First-principles data

At the GGA-PBE level, the (11$\bar{2}$0) surface plane of rhombohedral PbSrCl$_4$ [R$\bar{3}$m] (5.0 Å film) shows a ⟨d$_{NN}$⟩ of 2.795 Å, a film thickness measured between the outermost atomic centers of 2.996 Å and a shortest nearest-neighbor distance of 2.728 Å.
At the GGA-PBE level, the (110) surface of HfPd2 [I4/mmm] (7.3 Å film) shows a ⟨d$_{NN}$⟩ of 2.731 Å, a film thickness measured between the outermost atomic centers of 4.704 Å and a shortest nearest-neighbor distance of 2.730 Å.